Relaxed structures from a DFT study of these cases:
- H2 adsorbed on amorphous Si3N4 with 4.3 NH2 and 4.3 NH per nm², carrying the product of N-H* + MoCp2H2 → N-MoH2(C5H5)* + CpH
- the reaction MoH2(C5H5)* + H2 → MoH3* + CpH on amorphous Si3N4 with 4.3 NH2 and 4.3 NH per nm², carrying the product of N-H* + MoCp2H2 → N-MoH2(C5H5)* + CpH
- the reaction MoH2(C5H5)* + H2 → MoH3(C5H5)* + H* (with that H on an atom that held the fragment) on amorphous Si3N4 with 4.3 NH2 and 4.3 NH per nm², carrying the product of N-H* + MoCp2H2 → N-MoH2(C5H5)* + CpH

They can include metastable forms and reference structures, such as a clean host or a free molecule. Learned potentials proposed many of the starting structures, and made any amorphous part.

A slab (C5H36MoN46Si31), relaxed in r2SCAN+rVV10 with the first 39 atoms held:
119
Lattice="10.7284 0 0 0.5929 10.8538 0 0 0 27.5" pbc="T T F"
H 2.188 4.547 6
H 5.754 2.33 6.18
H 10.494 4.26 6.169
H 3.997 7.335 6.398
H 6.981 8.052 6.418
H 3.483 2.948 6.589
H 6.258 10.457 6.727
H 5.228 4.858 6.786
Si 1.007 4.578 6.898
H 1.956 8.568 7.009
H 10.335 1.802 7.178
N 3.734 6.919 7.282
Si 5.192 1.868 7.478
N 3.711 2.662 7.536
N 8.811 6.255 7.483
H 2.967 10.382 7.474
N 5.474 0.144 7.553
H 8.732 0.884 7.606
H 11.187 8.916 7.608
N 0.959 6.191 7.706
Si 7.428 7.49 7.714
N 8.138 0.096 7.828
Si 4.791 5.75 7.882
Si 2.231 7.385 7.867
N 10.335 8.554 8.019
N 1.193 3.546 8.275
Si 10.277 6.88 8.401
N 3.258 10.443 8.433
Si 10.619 2.415 8.501
N 6.178 6.616 8.522
Si 6.696 0.455 8.708
N 6.376 2.136 8.839
Si 2.89 3.427 8.774
Si 9.291 9.658 8.783
Si 8.696 4.95 8.914
N 7.897 8.588 8.904
N 9.094 3.269 8.985
N 3.942 4.813 9.137
N 2.371 7.853 9.543
Si 2.264 0.798 9.614
N 0.546 1.145 9.556
Si 3.47 9.263 9.643
Si 7.492 3.029 9.847
N 9.788 5.978 9.785
N 7.278 4.749 9.903
N 3.078 2.263 9.999
N 4.973 8.653 10.018
Si 6.624 8.934 10.003
Si 6.402 6.2 10.218
N 7.1 10.534 10.336
N 9.649 10.552 10.289
Si 3.922 5.066 10.828
N 3.414 10.564 10.811
Si 10.533 0.274 10.889
Si 2.003 7.066 11.117
N 6.911 7.647 11.147
N 4.993 6.265 11.231
N 2.31 5.336 11.302
Si 10.032 5.759 11.443
N 7.775 2.448 11.466
Si 8.442 10.326 11.476
Si 3.648 2.439 11.628
N 4.655 3.765 11.596
Si 4.793 7.935 11.641
N 0.957 9.662 11.562
N 10.5 4.12 11.794
N 0.409 7.037 11.759
N 3.082 8.018 12.144
N 4.721 1.239 12.244
N 10.48 1.354 12.266
Si 9.431 2.764 12.272
N 8.965 8.829 12.256
Si 4.317 10.707 12.3
Si 1.42 4.25 12.381
Si 10.631 8.562 12.381
Si 6.438 1.738 12.549
H 5.091 3.996 12.485
N 8.731 6.061 12.515
N 2.215 2.716 12.584
Si 7.882 7.528 12.555
H 6.195 9.596 12.741
N 5.228 9.268 12.776
Si 2.116 9.361 12.808
N 7.321 0.306 12.867
H 8.429 5.29 13.101
Si 1.265 1.42 13.266
N 2.876 10.833 13.288
N 6.213 2.819 13.847
N 0.826 8.828 13.841
H 7.963 10.699 13.766
N 9.037 3.232 13.899
N 1.272 4.847 14.01
N 7.025 7.604 14.027
H 0.849 5.765 14.089
H 6.994 3.361 14.189
H 9.822 3.728 14.312
H 4.561 5.676 14.255
H 8.788 2.469 14.518
H 2.135 4.847 14.541
H 4.514 4.975 14.505
H 5.544 2.569 14.558
H 0.901 8.211 14.635
H 7.615 7.119 14.697
N 0.957 1.778 14.904
H 3.091 7.394 15.085
H 0.803 2.739 15.168
Mo 5.701 8.617 15.164
H 3.089 10.117 15.33
H 6.256 10.217 15.315
H 0.412 1.136 15.461
C 3.697 7.983 15.757
C 3.672 9.416 15.9
H 6.95 8.271 16.219
C 4.651 7.478 16.714
H 4.898 6.445 16.899
C 4.571 9.769 16.927
H 4.799 10.777 17.232
C 5.18 8.601 17.424
H 5.917 8.556 18.207

A slab (C5H34MoN46Si31), relaxed in r2SCAN+rVV10 with the first 39 atoms held:
117
Lattice="10.7284 0 0 0.5929 10.8538 0 0 0 27.5" pbc="T T F"
H 2.188 4.547 6
H 5.754 2.33 6.18
H 10.494 4.26 6.169
H 3.997 7.335 6.398
H 6.981 8.052 6.418
H 3.483 2.948 6.589
H 6.258 10.457 6.727
H 5.228 4.858 6.786
Si 1.007 4.578 6.898
H 1.956 8.568 7.009
H 10.335 1.802 7.178
N 3.734 6.919 7.282
Si 5.192 1.868 7.478
N 3.711 2.662 7.536
N 8.811 6.255 7.483
H 2.967 10.382 7.474
N 5.474 0.144 7.553
H 8.732 0.884 7.606
H 11.187 8.916 7.608
N 0.959 6.191 7.706
Si 7.428 7.49 7.714
N 8.138 0.096 7.828
Si 4.791 5.75 7.882
Si 2.231 7.385 7.867
N 10.335 8.554 8.019
N 1.193 3.546 8.275
Si 10.277 6.88 8.401
N 3.258 10.443 8.433
Si 10.619 2.415 8.501
N 6.178 6.616 8.522
Si 6.696 0.455 8.708
N 6.376 2.136 8.839
Si 2.89 3.427 8.774
Si 9.291 9.658 8.783
Si 8.696 4.95 8.914
N 7.897 8.588 8.904
N 9.094 3.269 8.985
N 3.942 4.813 9.137
N 2.371 7.853 9.543
Si 2.264 0.798 9.615
N 0.545 1.145 9.557
Si 3.471 9.262 9.642
Si 7.491 3.03 9.846
N 9.787 5.979 9.787
N 7.276 4.748 9.898
N 3.07 2.268 10.007
N 4.975 8.651 10.015
Si 6.625 8.932 10.003
Si 6.403 6.197 10.218
N 7.098 10.534 10.337
N 9.645 10.558 10.287
Si 3.915 5.068 10.826
N 3.418 10.564 10.811
Si 10.527 0.277 10.884
Si 2.004 7.064 11.112
N 6.912 7.645 11.147
N 4.993 6.262 11.228
N 2.301 5.333 11.284
Si 10.038 5.757 11.445
N 7.77 2.453 11.467
Si 8.441 10.333 11.477
Si 3.637 2.439 11.64
N 4.635 3.77 11.611
Si 4.794 7.93 11.635
N 0.962 9.672 11.561
N 10.512 4.119 11.794
N 0.413 7.04 11.759
N 3.084 8.019 12.138
N 4.722 1.241 12.245
N 8.971 8.835 12.247
N 10.46 1.357 12.262
Si 9.423 2.784 12.275
Si 4.325 10.706 12.298
Si 1.429 4.26 12.402
Si 10.636 8.566 12.375
Si 6.435 1.748 12.549
H 5.081 4.005 12.493
N 8.726 6.058 12.504
Si 7.892 7.53 12.549
N 2.21 2.706 12.615
H 6.202 9.581 12.731
N 5.234 9.261 12.769
Si 2.125 9.366 12.804
N 7.317 0.313 12.87
Si 1.233 1.403 13.243
H 8.502 5.314 13.158
N 2.893 10.839 13.294
N 6.201 2.834 13.844
N 0.831 8.83 13.834
H 7.953 10.697 13.764
N 9.027 3.256 13.896
N 1.339 4.926 13.988
N 7.055 7.644 14.03
H 1.138 5.911 14.078
H 6.949 3.425 14.175
H 9.869 3.601 14.355
H 8.658 2.513 14.479
H 5.499 2.622 14.535
H 0.908 8.208 14.625
H 2.022 4.631 14.669
H 7.665 7.206 14.715
N 0.722 1.75 14.846
H 3.247 7.009 14.824
Mo 5.626 8.565 15.111
H 10.697 1.161 15.177
H 2.825 9.683 15.294
H 5.946 10.225 15.333
H 1.463 1.735 15.534
C 3.724 7.618 15.579
C 3.501 9.026 15.811
H 6.878 8.392 16.205
C 4.699 7.177 16.547
H 5.085 6.177 16.668
C 4.311 9.418 16.9
C 5.045 8.304 17.35
H 4.395 10.42 17.286
H 5.754 8.3 18.161

A slab (C5H36MoN46Si31), relaxed in r2SCAN+rVV10 with the first 39 atoms held:
119
Lattice="10.7284 0 0 0.5929 10.8538 0 0 0 27.5" pbc="T T F"
H 2.188 4.547 6
H 5.754 2.33 6.18
H 10.494 4.26 6.169
H 3.997 7.335 6.398
H 6.981 8.052 6.418
H 3.483 2.948 6.589
H 6.258 10.457 6.727
H 5.228 4.858 6.786
Si 1.007 4.578 6.898
H 1.956 8.568 7.009
H 10.335 1.802 7.178
N 3.734 6.919 7.282
Si 5.192 1.868 7.478
N 3.711 2.662 7.536
N 8.811 6.255 7.483
H 2.967 10.382 7.474
N 5.474 0.144 7.553
H 8.732 0.884 7.606
H 11.187 8.916 7.608
N 0.959 6.191 7.706
Si 7.428 7.49 7.714
N 8.138 0.096 7.828
Si 4.791 5.75 7.882
Si 2.231 7.385 7.867
N 10.335 8.554 8.019
N 1.193 3.546 8.275
Si 10.277 6.88 8.401
N 3.258 10.443 8.433
Si 10.619 2.415 8.501
N 6.178 6.616 8.522
Si 6.696 0.455 8.708
N 6.376 2.136 8.839
Si 2.89 3.427 8.774
Si 9.291 9.658 8.783
Si 8.696 4.95 8.914
N 7.897 8.588 8.904
N 9.094 3.269 8.985
N 3.942 4.813 9.137
N 2.371 7.853 9.543
Si 2.264 0.797 9.614
N 0.545 1.147 9.56
Si 3.469 9.263 9.644
Si 7.49 3.031 9.846
N 9.792 5.973 9.789
N 7.276 4.749 9.898
N 3.078 2.262 9.997
N 4.974 8.654 10.017
Si 6.624 8.933 10.003
Si 6.403 6.199 10.219
N 7.098 10.534 10.336
N 9.644 10.554 10.288
Si 3.914 5.072 10.825
N 3.412 10.564 10.815
Si 10.524 0.276 10.885
Si 2.002 7.068 11.111
N 6.914 7.646 11.148
N 4.993 6.264 11.229
N 2.297 5.339 11.275
N 7.766 2.456 11.467
Si 10.04 5.754 11.451
Si 8.437 10.329 11.477
Si 3.64 2.436 11.627
N 4.634 3.771 11.607
Si 4.792 7.931 11.638
N 0.959 9.673 11.567
N 10.513 4.117 11.82
N 0.412 7.041 11.758
N 3.081 8.023 12.137
N 4.719 1.239 12.238
N 10.453 1.353 12.267
Si 9.416 2.781 12.273
N 8.97 8.835 12.253
Si 4.319 10.707 12.302
Si 1.452 4.265 12.398
Si 10.634 8.564 12.377
Si 6.427 1.746 12.548
H 5.057 4.014 12.497
N 8.729 6.06 12.511
N 2.205 2.696 12.581
Si 7.888 7.53 12.555
H 6.197 9.587 12.742
N 5.229 9.263 12.771
Si 2.122 9.364 12.808
N 7.302 0.306 12.863
Si 1.235 1.409 13.226
H 8.489 5.31 13.151
N 2.885 10.841 13.302
N 0.83 8.824 13.839
H 7.997 10.726 13.77
N 6.186 2.81 13.855
N 8.991 3.223 13.898
N 1.56 4.976 13.962
N 7.043 7.637 14.029
H 1.125 5.878 14.096
H 6.882 3.461 14.18
H 8.547 2.489 14.439
H 9.826 3.497 14.406
H 5.415 2.662 14.485
H 0.92 8.182 14.613
H 1.376 4.365 14.746
H 7.651 7.201 14.717
N 0.761 1.834 14.834
H 3.243 6.938 14.888
Mo 5.609 8.562 15.109
H 10.695 1.315 15.188
H 2.78 9.623 15.304
H 5.9 10.228 15.326
H 9.654 10.135 15.354
H 1.516 1.738 15.502
C 3.727 7.584 15.608
C 3.476 8.989 15.821
H 9.049 10.237 15.78
H 6.87 8.421 16.194
C 4.722 7.181 16.573
H 5.124 6.19 16.712
C 4.288 9.419 16.893
H 4.357 10.43 17.261
C 5.053 8.329 17.352
H 5.769 8.355 18.157

A slab (C5H36MoN46Si31), relaxed in r2SCAN+rVV10 with the first 39 atoms held:
119
Lattice="10.7284 0 0 0.5929 10.8538 0 0 0 27.5" pbc="T T F"
H 2.188 4.547 6
H 5.754 2.33 6.18
H 10.494 4.26 6.169
H 3.997 7.335 6.398
H 6.981 8.052 6.418
H 3.483 2.948 6.589
H 6.258 10.457 6.727
H 5.228 4.858 6.786
Si 1.007 4.578 6.898
H 1.956 8.568 7.009
H 10.335 1.802 7.178
N 3.734 6.919 7.282
Si 5.192 1.868 7.478
N 3.711 2.662 7.536
N 8.811 6.255 7.483
H 2.967 10.382 7.474
N 5.474 0.144 7.553
H 8.732 0.884 7.606
H 11.187 8.916 7.608
N 0.959 6.191 7.706
Si 7.428 7.49 7.714
N 8.138 0.096 7.828
Si 4.791 5.75 7.882
Si 2.231 7.385 7.867
N 10.335 8.554 8.019
N 1.193 3.546 8.275
Si 10.277 6.88 8.401
N 3.258 10.443 8.433
Si 10.619 2.415 8.501
N 6.178 6.616 8.522
Si 6.696 0.455 8.708
N 6.376 2.136 8.839
Si 2.89 3.427 8.774
Si 9.291 9.658 8.783
Si 8.696 4.95 8.914
N 7.897 8.588 8.904
N 9.094 3.269 8.985
N 3.942 4.813 9.137
N 2.371 7.853 9.543
Si 2.263 0.797 9.614
N 0.545 1.147 9.56
Si 3.468 9.264 9.644
Si 7.49 3.031 9.846
N 9.793 5.972 9.789
N 7.276 4.749 9.898
N 3.079 2.262 9.996
N 4.973 8.654 10.016
Si 6.623 8.932 10.002
Si 6.402 6.199 10.218
N 7.098 10.534 10.336
N 9.645 10.555 10.288
Si 3.913 5.072 10.824
N 3.411 10.565 10.815
Si 10.525 0.276 10.886
Si 2 7.069 11.111
N 6.913 7.645 11.145
N 4.992 6.263 11.228
N 2.297 5.34 11.274
N 7.766 2.455 11.467
Si 10.04 5.754 11.452
Si 8.438 10.33 11.478
Si 3.641 2.435 11.627
N 4.634 3.771 11.606
Si 4.79 7.931 11.637
N 0.959 9.673 11.569
N 10.515 4.117 11.824
N 0.41 7.043 11.759
N 3.08 8.023 12.138
N 4.719 1.238 12.238
N 10.454 1.354 12.266
Si 9.417 2.781 12.274
N 8.967 8.835 12.252
Si 4.317 10.707 12.302
Si 1.455 4.265 12.398
Si 10.632 8.566 12.38
Si 6.428 1.746 12.55
H 5.056 4.016 12.496
N 8.727 6.059 12.509
N 2.206 2.695 12.58
Si 7.886 7.53 12.552
H 6.196 9.586 12.732
N 5.229 9.263 12.768
Si 2.12 9.364 12.812
N 7.311 0.312 12.868
H 8.482 5.306 13.144
Si 1.235 1.41 13.226
N 2.884 10.841 13.304
N 0.828 8.824 13.84
H 7.965 10.707 13.767
N 6.184 2.809 13.857
N 8.988 3.228 13.897
N 1.577 4.983 13.958
N 7.037 7.639 14.023
H 1.183 5.905 14.081
H 6.869 3.473 14.178
H 8.527 2.501 14.434
H 9.826 3.485 14.41
H 5.402 2.671 14.477
H 0.908 8.186 14.618
H 7.651 7.214 14.714
N 0.76 1.842 14.831
H 1.367 4.391 14.751
H 3.276 6.912 14.921
Mo 5.611 8.58 15.101
H 10.707 1.306 15.189
H 9.745 6.29 15.335
H 2.765 9.593 15.306
H 5.876 10.253 15.291
H 1.52 1.76 15.497
C 3.752 7.575 15.63
C 3.479 8.98 15.824
H 9.698 6.71 15.949
H 6.889 8.476 16.175
C 4.76 7.204 16.594
H 5.177 6.221 16.745
C 4.292 9.439 16.883
H 4.344 10.456 17.236
C 5.078 8.369 17.353
H 5.801 8.42 18.15

A slab (C5H34MoN46Si31), relaxed in r2SCAN+rVV10 with the first 39 atoms held:
117
Lattice="10.7284 0 0 0.5929 10.8538 0 0 0 27.5" pbc="T T F"
H 2.188 4.547 6
H 5.754 2.33 6.18
H 10.494 4.26 6.169
H 3.997 7.335 6.398
H 6.981 8.052 6.418
H 3.483 2.948 6.589
H 6.258 10.457 6.727
H 5.228 4.858 6.786
Si 1.007 4.578 6.898
H 1.956 8.568 7.009
H 10.335 1.802 7.178
N 3.734 6.919 7.282
Si 5.192 1.868 7.478
N 3.711 2.662 7.536
N 8.811 6.255 7.483
H 2.967 10.382 7.474
N 5.474 0.144 7.553
H 8.732 0.884 7.606
H 11.187 8.916 7.608
N 0.959 6.191 7.706
Si 7.428 7.49 7.714
N 8.138 0.096 7.828
Si 4.791 5.75 7.882
Si 2.231 7.385 7.867
N 10.335 8.554 8.019
N 1.193 3.546 8.275
Si 10.277 6.88 8.401
N 3.258 10.443 8.433
Si 10.619 2.415 8.501
N 6.178 6.616 8.522
Si 6.696 0.455 8.708
N 6.376 2.136 8.839
Si 2.89 3.427 8.774
Si 9.291 9.658 8.783
Si 8.696 4.95 8.914
N 7.897 8.588 8.904
N 9.094 3.269 8.985
N 3.942 4.813 9.137
N 2.371 7.853 9.543
Si 2.26 0.798 9.613
N 0.54 1.138 9.559
Si 3.482 9.261 9.631
Si 7.496 3.029 9.837
N 9.798 5.965 9.787
N 7.272 4.739 9.888
N 3.076 2.265 10
N 4.979 8.637 10.02
Si 6.642 8.914 10.04
Si 6.426 6.197 10.216
N 7.103 10.529 10.343
N 9.648 10.522 10.31
Si 3.916 5.096 10.822
N 3.416 10.56 10.806
Si 10.526 0.268 10.897
Si 1.962 7.064 11.105
N 7.039 7.585 11.095
N 5.011 6.282 11.247
N 2.292 5.341 11.27
Si 10.03 5.738 11.448
N 7.781 2.46 11.456
Si 8.428 10.333 11.503
Si 3.655 2.448 11.625
N 4.636 3.794 11.606
Si 4.701 7.939 11.623
N 0.966 9.678 11.606
N 10.524 4.103 11.801
N 11.108 7.047 11.763
N 4.742 1.261 12.224
N 3.034 7.988 12.152
N 10.482 1.355 12.268
Si 9.428 2.774 12.276
Si 4.374 10.707 12.252
Si 1.449 4.254 12.386
Si 10.636 8.572 12.418
N 8.961 8.858 12.354
Si 6.455 1.767 12.542
H 5.087 4.05 12.475
N 8.716 6.013 12.509
Si 7.924 7.502 12.538
N 2.228 2.697 12.592
N 5.273 9.277 12.597
Si 2.14 9.368 12.839
N 7.391 0.383 12.885
Si 1.266 1.396 13.233
H 8.585 5.329 13.25
N 2.949 10.827 13.319
H 5.544 9.12 13.557
H 7.929 10.711 13.743
N 6.194 2.761 13.907
N 8.995 3.241 13.88
N 1.53 4.968 13.949
N 0.854 8.816 13.873
H 1.101 5.874 14.074
N 7.103 7.598 14.076
H 6.724 3.585 14.158
H 5.274 2.75 14.316
H 8.431 2.602 14.425
H 9.808 3.499 14.428
H 4.025 4.588 14.641
H 0.936 8.168 14.642
H 7.505 8.358 14.633
H 1.33 4.36 14.732
N 0.773 1.812 14.835
H 3.357 7.141 15.016
H 10.654 1.348 15.137
H 7.039 5.141 15.313
Mo 6.129 6.55 15.38
H 1.49 1.644 15.531
C 4.364 5.192 15.468
C 3.982 6.562 15.682
C 5.118 4.773 16.603
H 5.575 3.805 16.73
H 7.186 6.808 16.654
C 4.578 6.987 16.919
H 4.485 7.955 17.386
C 5.252 5.858 17.478
H 5.823 5.862 18.392

A slab (H30MoN46Si31), relaxed in r2SCAN+rVV10 with the first 39 atoms held:
108
Lattice="10.7284 0 0 0.5929 10.8538 0 0 0 27.5" pbc="T T F"
H 2.188 4.547 6
H 5.754 2.33 6.18
H 10.494 4.26 6.169
H 3.997 7.335 6.398
H 6.981 8.052 6.418
H 3.483 2.948 6.589
H 6.258 10.457 6.727
H 5.228 4.858 6.786
Si 1.007 4.578 6.898
H 1.956 8.568 7.009
H 10.335 1.802 7.178
N 3.734 6.919 7.282
Si 5.192 1.868 7.478
N 3.711 2.662 7.536
N 8.811 6.255 7.483
H 2.967 10.382 7.474
N 5.474 0.144 7.553
H 8.732 0.884 7.606
H 11.187 8.916 7.608
N 0.959 6.191 7.706
Si 7.428 7.49 7.714
N 8.138 0.096 7.828
Si 4.791 5.75 7.882
Si 2.231 7.385 7.867
N 10.335 8.554 8.019
N 1.193 3.546 8.275
Si 10.277 6.88 8.401
N 3.258 10.443 8.433
Si 10.619 2.415 8.501
N 6.178 6.616 8.522
Si 6.696 0.455 8.708
N 6.376 2.136 8.839
Si 2.89 3.427 8.774
Si 9.291 9.658 8.783
Si 8.696 4.95 8.914
N 7.897 8.588 8.904
N 9.094 3.269 8.985
N 3.942 4.813 9.137
N 2.371 7.853 9.543
Si 2.255 0.804 9.615
N 0.526 1.132 9.563
Si 3.485 9.262 9.64
Si 7.513 3.02 9.815
N 9.802 5.946 9.785
N 7.261 4.724 9.87
N 3.075 2.274 10.008
Si 6.642 8.9 10.041
N 4.975 8.626 10.053
Si 6.443 6.198 10.196
N 9.626 10.489 10.342
N 7.088 10.522 10.354
Si 3.872 5.139 10.82
N 3.408 10.569 10.803
Si 10.51 0.258 10.908
N 7.1 7.558 11.034
Si 1.923 7.105 11.113
N 2.26 5.381 11.282
N 5.043 6.281 11.253
N 7.789 2.453 11.435
Si 10.019 5.752 11.456
Si 8.397 10.315 11.542
Si 3.637 2.492 11.649
N 4.531 3.893 11.731
N 11.056 7.094 11.731
Si 4.691 7.948 11.674
N 0.93 9.684 11.652
H 5.568 4.051 11.909
N 10.512 4.122 11.856
N 4.739 1.3 12.216
N 3.016 8.011 12.15
Si 4.362 10.728 12.244
N 10.478 1.354 12.269
Si 9.441 2.769 12.282
Si 1.441 4.289 12.421
Si 6.45 1.782 12.502
N 8.677 5.984 12.502
Si 10.584 8.578 12.471
N 8.877 8.849 12.468
N 2.198 2.709 12.574
Si 7.82 7.458 12.565
N 5.282 9.309 12.609
N 7.378 0.417 12.923
Si 2.114 9.365 12.871
Si 1.267 1.407 13.232
N 2.942 10.833 13.315
H 8.72 5.444 13.358
Mo 5.754 5.308 13.496
H 5.4 9.126 13.598
N 6.261 3.005 13.748
H 7.786 10.68 13.721
H 4.258 5.985 13.799
N 6.636 7.116 13.773
N 9.012 3.093 13.939
N 0.843 8.784 13.905
N 1.433 5.082 13.952
H 2.296 5.592 14.125
H 7.175 3.227 14.16
H 8.836 2.231 14.445
H 9.779 3.544 14.424
H 5.609 2.749 14.479
H 0.962 8.039 14.579
H 1.288 4.451 14.732
H 4.742 4.737 14.671
H 6.615 7.575 14.673
N 0.814 1.848 14.84
H 6.411 5.1 15.043
H 0.12 1.239 15.256
H 1.614 1.857 15.463

A slab (H30MoN46Si31), relaxed in r2SCAN+rVV10 with the first 39 atoms held:
108
Lattice="10.7284 0 0 0.5929 10.8538 0 0 0 27.5" pbc="T T F"
H 2.188 4.547 6
H 5.754 2.33 6.18
H 10.494 4.26 6.169
H 3.997 7.335 6.398
H 6.981 8.052 6.418
H 3.483 2.948 6.589
H 6.258 10.457 6.727
H 5.228 4.858 6.786
Si 1.007 4.578 6.898
H 1.956 8.568 7.009
H 10.335 1.802 7.178
N 3.734 6.919 7.282
Si 5.192 1.868 7.478
N 3.711 2.662 7.536
N 8.811 6.255 7.483
H 2.967 10.382 7.474
N 5.474 0.144 7.553
H 8.732 0.884 7.606
H 11.187 8.916 7.608
N 0.959 6.191 7.706
Si 7.428 7.49 7.714
N 8.138 0.096 7.828
Si 4.791 5.75 7.882
Si 2.231 7.385 7.867
N 10.335 8.554 8.019
N 1.193 3.546 8.275
Si 10.277 6.88 8.401
N 3.258 10.443 8.433
Si 10.619 2.415 8.501
N 6.178 6.616 8.522
Si 6.696 0.455 8.708
N 6.376 2.136 8.839
Si 2.89 3.427 8.774
Si 9.291 9.658 8.783
Si 8.696 4.95 8.914
N 7.897 8.588 8.904
N 9.094 3.269 8.985
N 3.942 4.813 9.137
N 2.371 7.853 9.543
Si 2.254 0.797 9.609
N 0.532 1.133 9.558
Si 3.487 9.259 9.639
Si 7.507 3.026 9.822
N 9.797 5.951 9.79
N 7.266 4.733 9.877
N 3.079 2.265 9.992
N 4.975 8.616 10.05
Si 6.643 8.907 10.041
Si 6.446 6.207 10.202
N 7.086 10.529 10.344
N 9.628 10.509 10.33
Si 3.892 5.121 10.823
N 3.415 10.568 10.8
Si 10.516 0.256 10.899
N 7.094 7.574 11.042
Si 1.922 7.098 11.116
N 2.272 5.378 11.287
N 5.053 6.265 11.285
N 7.793 2.458 11.433
Si 9.993 5.755 11.463
Si 8.398 10.347 11.532
Si 3.614 2.465 11.623
N 0.947 9.675 11.624
N 4.553 3.848 11.722
N 11.053 7.083 11.746
Si 4.701 7.943 11.674
N 10.492 4.127 11.867
N 4.725 1.298 12.219
N 3.022 7.996 12.16
Si 4.365 10.725 12.245
N 10.482 1.345 12.262
Si 9.432 2.756 12.288
Si 1.428 4.288 12.413
N 8.898 8.883 12.434
Si 6.435 1.826 12.5
N 8.636 5.991 12.512
Si 10.59 8.59 12.451
N 2.188 2.706 12.571
Si 7.828 7.511 12.576
N 5.281 9.308 12.604
H 4.435 4.176 12.72
N 7.355 0.44 12.906
Si 2.12 9.364 12.859
Si 1.262 1.398 13.232
N 2.943 10.829 13.311
H 8.786 5.547 13.416
Mo 6.123 5.346 13.463
H 5.421 9.138 13.591
H 7.763 10.704 13.706
N 6.267 3.005 13.776
N 6.704 7.233 13.822
H 4.486 5.397 13.894
N 0.839 8.806 13.891
N 9.018 3.008 13.953
N 1.433 5.07 13.951
H 2.232 5.675 14.105
H 7.181 3.146 14.225
H 8.916 2.125 14.439
H 5.563 2.777 14.468
H 9.721 3.538 14.452
H 0.939 8.082 14.588
H 1.348 4.438 14.739
H 6.525 7.776 14.657
H 7.148 5.058 14.785
N 0.833 1.831 14.85
H 5.526 5.361 14.992
H 0.119 1.242 15.263
H 1.639 1.79 15.465

A slab (H30MoN46Si31), relaxed in r2SCAN+rVV10 with the first 39 atoms held:
108
Lattice="10.7284 0 0 0.5929 10.8538 0 0 0 27.5" pbc="T T F"
H 2.188 4.547 6
H 5.754 2.33 6.18
H 10.494 4.26 6.169
H 3.997 7.335 6.398
H 6.981 8.052 6.418
H 3.483 2.948 6.589
H 6.258 10.457 6.727
H 5.228 4.858 6.786
Si 1.007 4.578 6.898
H 1.956 8.568 7.009
H 10.335 1.802 7.178
N 3.734 6.919 7.282
Si 5.192 1.868 7.478
N 3.711 2.662 7.536
N 8.811 6.255 7.483
H 2.967 10.382 7.474
N 5.474 0.144 7.553
H 8.732 0.884 7.606
H 11.187 8.916 7.608
N 0.959 6.191 7.706
Si 7.428 7.49 7.714
N 8.138 0.096 7.828
Si 4.791 5.75 7.882
Si 2.231 7.385 7.867
N 10.335 8.554 8.019
N 1.193 3.546 8.275
Si 10.277 6.88 8.401
N 3.258 10.443 8.433
Si 10.619 2.415 8.501
N 6.178 6.616 8.522
Si 6.696 0.455 8.708
N 6.376 2.136 8.839
Si 2.89 3.427 8.774
Si 9.291 9.658 8.783
Si 8.696 4.95 8.914
N 7.897 8.588 8.904
N 9.094 3.269 8.985
N 3.942 4.813 9.137
N 2.371 7.853 9.543
Si 2.255 0.791 9.608
N 0.536 1.134 9.554
Si 3.493 9.257 9.634
Si 7.502 3.029 9.825
N 9.796 5.953 9.791
N 7.273 4.738 9.886
N 3.073 2.255 9.985
N 4.981 8.607 10.035
Si 6.648 8.907 10.048
Si 6.443 6.205 10.213
N 7.09 10.531 10.344
N 9.633 10.529 10.321
Si 3.912 5.108 10.826
N 3.429 10.563 10.799
Si 10.523 0.263 10.893
Si 1.935 7.088 11.113
N 7.095 7.574 11.063
N 2.29 5.369 11.297
N 5.056 6.26 11.304
N 7.79 2.468 11.441
Si 10 5.758 11.46
Si 8.406 10.378 11.524
Si 3.615 2.451 11.61
N 4.601 3.795 11.621
N 0.962 9.681 11.607
N 11.063 7.083 11.739
Si 4.699 7.939 11.658
N 10.494 4.133 11.877
N 4.723 1.292 12.236
N 3.027 7.99 12.157
N 10.488 1.347 12.26
Si 9.435 2.757 12.292
Si 4.371 10.716 12.253
Si 1.438 4.287 12.418
Si 10.611 8.6 12.432
N 8.928 8.918 12.413
Si 6.425 1.836 12.505
N 8.659 6.023 12.542
N 2.199 2.708 12.568
H 4.737 4.101 12.593
Si 7.87 7.567 12.579
N 5.281 9.296 12.59
Si 2.13 9.365 12.849
N 7.356 0.454 12.909
Si 1.27 1.401 13.231
N 2.944 10.829 13.308
H 8.942 5.693 13.466
H 5.526 9.1 13.553
H 7.758 10.707 13.7
N 6.256 3.007 13.805
Mo 6.339 5.394 13.767
N 6.832 7.371 13.902
N 0.847 8.809 13.877
N 9.012 2.983 13.957
N 1.434 5.069 13.957
H 4.667 5.224 14.051
H 2.246 5.652 14.128
H 7.166 3.079 14.282
H 8.955 2.092 14.436
H 5.524 2.775 14.468
H 9.675 3.551 14.467
H 0.949 8.078 14.568
H 1.32 4.436 14.74
N 0.848 1.841 14.848
H 6.886 7.864 14.783
H 7.396 5.081 15.043
H 0.151 1.243 15.275
H 5.749 5.305 15.312
H 1.662 1.818 15.452
